At the DFT-LDA level, ZrTi3O8 [P2/m] shows a lattice constant a of 4.610 Å, a lattice constant b of 3.010 Å, a lattice constant c of 9.244 Å, a density of 4.697 g/cm³, a mean distance to the nearest neighbour of 1.952 Å and a β of the conventional cell of 90.14 °.